Computed values

NaLaIn2I6 (space group R3) by r2SCAN -> elastic constant C33 14.08 GPa, elastic constant C44 5.09 GPa, ν_VRH 0.372, longitudinal sound speed in the polycrystalline material 2.042 km/s, polycrystalline transverse sound velocity 0.921 km/s, elastic-constant Debye temperature T_D 86.67 K
BaCa5ZrO8 (space group Immm) by MACE-MPA-0 (machine-learned potential) -> lowest q = 0 optical phonon frequency ν_opt (minus sign if imaginary) 44.13 cm⁻¹